Q: What does DFT-r2SCAN give for the defect pair of silicon and off-center oxygen, each replacing one iridium atom, in Ir (Fm3̄m) (supercell of 108 sites, pair distance 4.26 Å, ideal sites 4.72 Å apart, 1 shared host neighbour, O with 3 neighbouring Ir)?
A: The nearest O–Ir separation is 1.99 Å and the displacement of O from the ideal lattice site is 1.19 Å.